Calculated properties

r2SCAN+rVV10 + SOC predicts that substitutional defect P_Cl in an unsupported BiOCl sheet one monolayer thick (remark: one charge is never the lowest in HSE06 (negative U); such values missed their lab check) has a (-1/-2) level relative to the valence band maximum of 1.89 eV, a (-1/-2) level's depth below the conduction band minimum of 0.95 eV and a position of the -1/-2 defect transition level relative to E_vac of -5.84 eV. r2SCAN on HSE06 geometries gives vanadium (V, which isn't a vacancy) on Ge's site in diamond-cubic Ge in Fd-3m (at the measured lattice, charge -1, spin 1, about Td symmetry, nucleus: Ge with 4 Ge at 2.45 Å, 8.0 Å from the atom with the most spin, mean of 12 alike) a site spin magnetisation (Voronoi-cell integration) of -0.003 electrons. HISS predicts that Ge on Si's site next to interstitial Cu in diamond cubic Si in Fd-3m (net spin 0 μB at charge +1 and 1 μB at charge 0) (remark: depends on the cell's size; such values missed their lab check) has a free-to-bound emission linewidth at 0 K (electron capture in charge state +1) of 0.04 eV and an emission linewidth at 0 K for hole capture by the 0 charge state of 0.04 eV. HSE predicts that the Ru_{i} defect in 4H-silicon carbide (4H polytype, charge -1, spin 1/2, about C1 symmetry, nucleus: Si with 4 C at 1.86 to 2.00 Å and 1 Ru at 2.29 Å, 2.29 Å from the atom with the most spin) (remark: the isotropic part lacks core polarization) has an isotropic HFCC of ²⁹Si of 13.8 MHz and an A_dip(²⁹Si) (A∥ = A_iso + 2A_dip) of -0.56 MHz. HSE06 + one-dimensional multiphonon theory gives the Nb_{Zr} defect in baddeleyite (zirconia) (overall spin moment 1 μB when the defect charge is 0, 2 μB when it is -1) (remark: such values missed their lab check badly, and real capture can be far faster) an electron capture cross-section σn at 300 K via direct multiphonon emission, defect charge q = 0 before capture of 5.4e-15 cm², an electron capture cross-section σn at 150 K via direct multiphonon emission, defect charge q = 0 before capture of 8.1e-15 cm², an electron capture cross-section σn at 450 K via direct multiphonon emission, defect charge q = 0 before capture of 4e-15 cm², a direct multiphonon rate coefficient for electron capture at T = 300 K into the defect with initial charge q = 0 of 3.6e-08 cm³/s and a thermal activation energy of σn near 300 K, electron capture at q = 0 of -0.02 eV. HSE06 on r2SCAN geometries gives an In atom (bonded to 5 O; 3.07 Å from the defect) at an O vacancy with one H 2.1 Å away (charge -1; as H on metal; the missing O was bonded to 2 Ga and 1 Zn; the metals nearest to the vacant site are Ga at 1.4 Å, Ga at 1.4 Å, Zn at 2.1 Å, In at 3.1 Å and Zn at 3.1 Å) in In-Ga-Zn oxide (amorphous, 1:1:2 metal atomic ratio) (remark: such values missed their lab check, which had only other elements; a learned potential made the glass; metals trap two of the electrons, and in HSE06 such forms are almost never as stable as charge +1) a ¹¹⁵In quadrupolar coupling constant C_Q of -341 MHz. HSE06 on r2SCAN geometries gives C on Sb's site at the Sb core of the 90° Shockley partial in GaSb (gallium antimonide) in F-43m (Burgers vector 1/6⟨112⟩, line along ⟨110⟩, glide plane (111), core structure: glide set, with the double-period reconstruction, one defect per 17.3 Å of line) (remark: not checked against measurements; an electronic state is unsure) a lowest-formation-energy charge state in the dislocation core, EF at midgap of -1 e and a ground-state charge of the defect in bulk material away from the dislocation, EF at the middle of the band gap of -1 e. TASK on r2SCAN+rVV10 geometries gives P3̅m1 HfS2 with Ta at 3.1×10²⁰ cm⁻³ on 2.08% of Hf sites (layered bulk, neutral dopants in a periodic supercell, undoped r2SCAN+rVV10 lattice parameters, without SOC) (remark: not checked against measurements) a shift ΔE of the lowest CBM-derived majority-spin level upon doping of -0.113 eV, a spectral weight of the lowest sublevel of the split conduction band edge (majority spin) of 37 %, a shift of the second-lowest majority-spin component of the split CBM relative to the undoped CBM of 0.049 eV and a spectral weight of level 2 (second-lowest in energy) of the split conduction band edge, majority spin of 50 %. LAK on r2SCAN geometries gives an O atom (bonded to 2 In and 1 Zn; to 3 In and 1 Zn without the defect; 3.92 Å from the defect) at an O vacancy (charge +2; the missing O was bonded to 2 In and 1 Ga; nearest metals In at 2.0 Å, Ga at 2.1 Å, Ga at 2.5 Å, In at 2.7 Å and Ga at 3.3 Å) in melt-quenched amorphous InGaZnO4 (quench rate 3 K/ps) (remark: such values missed their lab check; a learned potential made the glass; the sign means little, as η is near 1) an oxygen-17 quadrupolar coupling C_Q of -3.14 MHz. PW6B95-D3(BJ)//ωB97X-D3(BJ) predicts that the metathesis reaction WH(O)Cl3 + SiH4 → WH2(O)Cl2 + SiH3Cl in the gas phase (remark: not checked against measurements) has an enthalpy change of the reaction at 298 K of -11.0 kJ mol⁻¹. rev-vdW-DF2 gives the band of the Si-N stretch of NH2 bonded to Hf and Si (4 modes per cell) at the reacting site after the step N-H* + HfCl4 → N-HfCl3* + HCl on β-Si3N4(0001) with 6.0 NH2/nm² and 6.0 NH/nm² (1.5 nm² per periodic cell) (remark: such values missed their lab check in r2SCAN+rVV10; the product may have lower forms) a harmonic band position averaged over modes with intensities as weights of 779 1/cm. PBEsol on HSE06 geometries gives a regular As-As bond with added F (charge -1; 0.2 Å into the In0.5Ga0.5As from the interface; nearest its centre are F at 2.2 Å, Ga at 3.1 Å and Al at 3.3 Å) in a stack of Al2O3 on In0.5Ga0.5As(001) (As-term.) (remark: atoms' shifts narrowly missed their lab check; one small model of the interface; the alloy is an ordered stand-in; the passivant doesn't stay bonded at the defect) an initial-state contribution to the defect-induced In 3d binding-energy shift of an atom 6.7 Å from the defect's center of -0.04 eV and an initial-state contribution to the defect-induced O 1s binding-energy shift of an atom 6.8 Å from the defect's center of -0.02 eV. DD-PBE0 on HSE06 geometries predicts that the N_{O}–Ga_{In} pair in bixbyite indium oxide (charge +2, spin 1/2, on the In site with 6 O at a mean 2.19 Å, about C1 symmetry, nucleus: In with 6 O at 2.13 to 2.34 Å, 3.32 Å from the atom with the most spin) has a NQCC of ¹¹⁵In of 192 MHz and a site spin magnetisation (Voronoi-cell integration) of 0.010 electrons. r2SCAN+rVV10 predicts that the etch step (*O)Si(OH)3 + H2O(g) + H2O(g) → *OH + H2O(g) + Si(OH)4(g) (H2O breaking the last Si-O back bond, with a second H2O as the proton's relay; once the site has reacted with 2 H2O) on non-crystalline SiO2 with free OH at an areal density of 1.4 nm⁻² (at the Si atom initially coordinated to four O atoms at 1.62, 1.62, 1.63 and 1.64 Å, breaking the 1.64 Å bond, 1.45 nm² supercell) (remark: one patch of a glass that a learned potential made; one site of one small amorphous model; the surface is metastable, as it has a lower form) has a Si-O distance at the transition state (a bond that the reaction forms) of 1.73 Å, an O-H distance at the TS (shorter of the two bonds formed) of 1.13 Å, an O···H distance in the TS, longer of the two bonds that form of 1.39 Å, an O-H bond length at the saddle point, shorter of two broken bonds of 1.08 Å, a transition-state O-H bond length, longer of the two bonds broken of 1.29 Å and a silicon–oxygen separation in the transition state for the bond that breaks of 1.85 Å. rev-vdW-DF2 gives AlH(CH3) on Al/Rh-terminated RhAl(110) with 15.8 preadsorbed Rh atoms per nm² (slab cell with a surface area of 1.01 nm²) (remark: a bond is so stretched that an adsorbate may be little more than its pieces; a pose with a barely broken bond is lower; an adsorbed state may be short-lived) a net adsorbate charge (Bader partitioning of the electron density) of 1.13 e, a Δφ on adsorption of -0.35 eV and a harmonic ν_max of the adsorbate of 3027 1/cm. r2SCAN+rVV10 gives initially bare ZrN(100), after adsorbing 1.2 O per nm² (0.84 nm² cell) (remark: a rebuilt layer, which a real surface needn't reach) a work function of 3.64 eV and a Δφ vs. the unmodified surface of 1.35 eV. TASK predicts that a C dangling bond (backed by three C) near the interface of SiO2 on diamond(111) (0.9 Å into the diamond from interface 1) (remark: one site in one model; the same calculation in HSE06 failed its lab check on Si and SiC) has an effective correlation energy U for defect charge q = 0 of 3.00 eV. HSE06 on r2SCAN geometries gives an O atom (bonded to 1 In, 1 Ga and 1 Zn; 3.33 Å from the defect) at interstitial H (charge -1; as H on metal; nearest metals In at 1.9 Å, Ga at 1.9 Å, Zn at 2.6 Å, Ga at 2.8 Å and Zn at 3.1 Å) in In-Ga-Zn oxide (amorphous, 1:4:1 metal atomic ratio) (remark: such values missed their lab check; a learned potential made the glass; usually not the lowest form at this charge; includes a lasting rearrangement of the glass) an oxygen-17 quadrupolar coupling C_Q of 5.33 MHz. RPBE on rescaled rev-vdW-DF2 geometries gives F at a subsurface interstitial site of the Ni-terminated δ-phase Ni2Si(100) surface (cell convention b < a < c, F, 1.9 nm⁻², most stable site with depth d ≤ 2.15 Å) (remark: the same calculation in rev-vdW-DF2 missed its lab check on pure metals) a relative energy vs. surface F of 3.55 eV. DFT-LDA predicts that antipolar ZrO2 (orthorhombic, Pbca, No. 61) with site occupancies of 6.25% Sc (cation) and 3.12% H (anion) (no applied stress, one SQS realization with cell contents Zr30Sc2O62H2) (remark: not checked against measurements) has a calculated energy band gap (counting any defect levels) of 3.70 eV. HSE06 on r2SCAN geometries predicts that an O atom (bonded to 3 In and 1 Ga; 3.19 Å from the defect) at an O vacancy (charge 0; the missing O was bonded to 2 In and 1 Ga; nearest metals In at 1.7 Å, Ga at 1.9 Å, In at 2.4 Å, In at 3.4 Å and In at 3.4 Å) in amorphous In-Ga oxide (In:Ga = 2:1) (remark: such values missed their lab check; a learned potential made the glass; it may ionize in a larger cell) has an oxygen-17 quadrupolar coupling C_Q of 4.59 MHz. ωB97M-V/SMD//B3LYP-D4 gives the aqueous oxidation of the Si-H bond of Si(SiH3)(NH2)(OH)-H (a cluster model of silicon with nitrogen) by HO2⁻ (extra explicit H2O: 3, etchant: 1 mol/L, path: alternative to lowest found, mechanism: multistep oxidation) (remark: this method missed its lab check; rough, as a constrained structure stands in for a saddle; probably too high, as this functional overestimates saddles with a long O-O bond) a Δ‡G at 25 °C (greatest increase from the reactants or any preceding local minimum) of 74.3 kJ mol⁻¹. r²SCAN predicts that the Zn_{Al} defect in Ru2Al3 in I4/mmm (most stable of the symmetry-inequivalent sites) has a partial charge on zinc from Bader analysis of -0.06 e, a Zn site moment, m(Zn) of 0 Bohr magnetons, a trace of the relaxation volume tensor of -0.6 Å^3, a nearest Zn–Ru separation of 2.57 Å and a nearest Zn–Al separation of 2.62 Å. r2SCAN-D4/SMD//B3LYP-D4 gives In–N bond cleavage in In(NH2)2(NH3)-NHIn(NH2)2(NH3) (a cluster model of InN) by HF in aqueous solution (3 extra explicit H2O, [etchant] = 1 M, incoming ligand coordinates to the metal first) (remark: this method missed its lab check; the metal has fewer neighbors than in many solids, so may react far more easily than its film; the metal may hold too few waters; ωB97M-V's barriers on metals are below measured ones; forms with a further bridge, which can be much lower, were left out) a Δ‡G at 25 °C (greatest increase from the reactants or any preceding local minimum) of 53.7 kJ mol⁻¹ and a decadic logarithm of the Eyring–Polanyi rate per bond in s⁻¹ at 25 °C with etchant at 1 mol dm⁻³ of 3.4. optB88-vdW//rev-vdW-DF2 predicts that the reaction Co(iPr-amd)2(g) + Si2H6(g) → CoSi2(s) + 2 CH3CH(CH3)NCCH2(g) + 2 CH3CN(g) + C2H4(g) + 6 H2(g) (iPr-amd: N,N'-diisopropylacetamidinate) (remark: this method missed its lab check, putting depositions too far uphill) has a ΔEel for the reaction of 4.59 eV, a Gibbs reaction energy at 200 °C, all gases at 1 bar each of -2.76 eV, a Gibbs reaction energy at 300 °C, all gases at 1 bar each of -4.05 eV and a Gibbs reaction energy at 400 °C, all gases at 1 bar each of -5.34 eV. HSE predicts that interstitial H in ZnTe in F-43m (net spin 0 μB at charge +1 and 1 μB at charge 0) (remark: one charge is never the lowest (negative U); such values missed their lab check) has an energy released on relaxing charge state +1 from the equilibrium geometry of charge state 0 to its own of 0.72 eV, an electron–phonon coupling strength (Huang–Rhys factor) in charge state +1, from the geometry of charge state 0 of 36, an effective vibrational energy ħΩ of the charge +1 state along the +1/0 configuration coordinate of 20 meV, an energy released on relaxing charge state 0 from the equilibrium geometry of charge state +1 to its own of 0.72 eV, an electron–phonon coupling strength (Huang–Rhys factor) in charge state 0, from the geometry of charge state +1 of 36 and an effective vibrational energy ħΩ of the charge 0 state along the +1/0 configuration coordinate of 20 meV. GGA-PBEsol predicts that chlorine substituted for silicon at the coincidence interface joining the silicon-terminated (111) faces of NiSi2 and 3C-SiC (Γ = 1/1.13 atoms/nm², 9:13 interface supercell, twisted by 13.9°, SiC lattice strained 2.9% and 2.9%) (remark: not checked against measurements; an idealized interface, with no sites tried inside the SiC) has an E_seg,min (from a substitutional site in bulk NiSi2, negative if bound) of -1.50 eV. PBEsol ΔSCF on r2SCAN+rVV10 geometries gives a C atom (bonded to H and 2 C, and to 3 W of the surface) of intact adsorbed Mo(C6H6)2 on bare W(110) (coverage 0.88 per nm²) (remark: its lab check passed, but had no case like this; partly dissociated, with a bond stretched by over 18%) a C 1s binding energy (referenced to the Fermi level, calibrated to one measured line) of 285.04 eV. HSE predicts that Si replacing Hf near the interface of (100)-oriented orthorhombic Hf0.5Zr0.5O2 on amorphous SiO2 (interface 1, 4.5 Å deep in orthorhombic Hf0.5Zr0.5O2, O coordination 7) (remark: one site in one model; this method missed its lab check; includes rebonding) has a ΔQ between the relaxed geometries of charge states 0 and -2 of 7.6 amu^½ Å. HSE06-D3(BJ)//r2SCAN+rVV10 predicts that the reaction O-H* + HfCp(NMe2)3 → O-Hf(C5H5)(NMe2)2* + HNMe2 (first ligand exchange) on hydroxylated hexagonal La2O3(0001), with 10.0 OH per nm² (1.20 nm² cell) has a slab LUMO energy relative to vacuum after the reaction step (any gaseous product removed) of -0.86 eV. HSE predicts that the v_{N}–B_{Al} pair in w-aluminum nitride (charge 0, spin 1/2, about Cs symmetry, nucleus: Al with 4 N at 1.88 to 1.91 Å, 2.87 Å from the atom with the most spin, mean of 2 alike, the higher in isotropic coupling's size of 2 such) (remark: the isotropic part lacks core polarization) has a ²⁷Al isotropic hyperfine coupling constant of 39.0 MHz and a ²⁷Al anisotropic hyperfine constant b (A∥ = a + 2b) of 2.08 MHz. CCSD(T)//ωB97X-D3(BJ) gives the gas-phase dissociation WCp(CO) → W(CO) + Cp (remark: not checked against measurements; a ground state's spin is unsure) a bond dissociation energy (BDE) at 0 K of 4.62 eV.